DFT results

| Formula | Case | Theory | Remark | Core-level O 1s binding-energy shift (relative to O bonded to S in gaseous SOCl2, after adding the adsorbate-free surface's work function) [eV] | Initial-state part of the O 1s shift (relative to O bonded to S in gaseous SOCl2, after adding the adsorbate-free surface's work function) [eV] | Final-state (screening) part of the O 1s shift (relative to O bonded to S in gaseous SOCl2, after adding the adsorbate-free surface's work function) [eV] |
|---|---|---|---|---|---|---|
| clean TiN(100) | O atom (in OS; bonded to S, and to Ti of the surface) of reacted SOCl2 (split into OS (on Ti) and 2 × Cl (on Ti)), θ = 0.86 nm⁻² | r2SCAN ΔSCF on r2SCAN+rVV10 geometries | not checked against measurements; other products may be lower | -5.89 | -2.66 | -3.23 |